Boltzmann equation in r2SCAN+rVV10 run on MgBe2Te3 in Cc finished: off-diagonal share of the lattice thermal conductivity at room temperature from r2SCAN Boltzmann transport = 0.72 %, lattice thermal conductivity anisotropy κ_max/κ_min at room temperature (dispersion-corrected r2SCAN) = 1.09, lattice thermal conductivity along the least conductive direction at room temperature (dispersion-corrected r2SCAN) = 14.66 W m⁻¹ K⁻¹, mean fractional phonon linewidth ⟨Γ/ω⟩ at room temperature from vdW-corrected r²SCAN = 0.5 %, average lattice thermal conductivity at room temperature from the Boltzmann transport equation with r2SCAN = 15.46 W m⁻¹ K⁻¹
anisotropic Eliashberg theory in PBEsol run on ZrNbB4 in P6/mmm finished: T_c (aniso. Eliashberg) = 0.1 K
HSE06 run on HgGeS in P21/m finished: calculated band gap E_g = 0.51 eV
HSE06 with independent particles, at long wavelengths run on MgZn2Te3 in Cmc21, wavelength: 248 finished: HSE06 independent-particle refractive index in the long-wavelength limit = 2.49, long-wavelength birefringence in the independent-particle approximation with HSE06 bands = 0.023
r2SCAN run on ScCrVSe4 in Cm finished: G = 41 GPa, elastic modulus = 102 GPa
r2SCAN run on infinite-layer NdNiO2(001) slab finished: specific surface energy = 1.26 J m-2
r2SCAN, from the optical spectrum run on Nd2Cu2Hg in Cmmm finished: intraband plasma frequency = 4.16 eV
r2SCAN run on Nb5N6(10-12) slab in P63/mcm finished: specific surface energy = 1.98 J m-2
r2SCAN+U run on tetragonal Sr2MgMoO6 finished: net spin moment = 0.00 μB/atom
r2SCAN+rVV10 run on CsAgCl4 in C2/c finished: formation enthalpy = -1.16 eV per atom
r2SCAN run on ZrTaC2 in I41/amd finished: mean atomic volume = 12.0 Å³/atom
r2SCANh run on Ba2ZnTeO6 in C2/m (remark: without LO-TO splitting) finished: highest-frequency Γ mode without LO–TO splitting = 764 1/cm
r2SCAN+U run on MnSb2O6 in P-31m finished: crystallographic density D_x = 5.96 g/cm^3, energy relative to competing phases = 27 meV/atom
r2SCAN+U run on Cr2SnTeO8 in Cmmm finished: bulk elastic modulus = 215 GPa
AMSET without the carriers' screening of phonons (r2SCAN's bands fitted to HSE06's, with spin-orbit coupling) run on Mg2CdS3 in Cmc21, temperature: 600, bands: hse06, carriers: electrons, doping: 19 finished: n-type carrier mobility at 600 K computed with AMSET = 39 cm² V⁻¹ s⁻¹, AMSET electron mobility along the second-best axis at 600 K = 39 cm² V⁻¹ s⁻¹, POP share of the total electron scattering rate at 600 K (pure crystal) = 93 %, 1/τ_POP (electrons, pure crystal, 600 K) = 148.9 per ps, electron drift mobility μ computed using AMSET at a carrier density of 10¹⁹ cm⁻³ and 600 K = 31 cm² V⁻¹ s⁻¹, AMSET n-type conductivity at 600 K for n = 10¹⁹ cm⁻³ = 49 S/cm
Boltzmann equation in PET-MAD, on a structure that the potential relaxed and DFT didn't run on ZnIn2SnP4 in I-42m, temperature: 300, grain: 20 finished: Tr(κ_L)/3 at room temperature (BTE, ML interatomic potential) = 37.79 W m⁻¹ K⁻¹, lattice thermal conductivity along the most conductive direction at room temperature from the Boltzmann transport equation with a machine-learned potential = 37.86 W m⁻¹ K⁻¹, LTC in the most thermally resistive direction at room temperature from the phonon Boltzmann equation with MLIP force constants = 37.75 W m⁻¹ K⁻¹, lattice thermal conductivity anisotropy ratio κ_max/κ_min at room temperature (BTE, machine-learned potential) = 1.00, Tr(κ_L)/3 of the isotope-pure crystal at room temperature from the phonon Boltzmann equation with an ML interatomic potential = 40.25 W m⁻¹ K⁻¹, MLIP-BTE average phonon linewidth normalized by frequency at room temperature = 0.35 %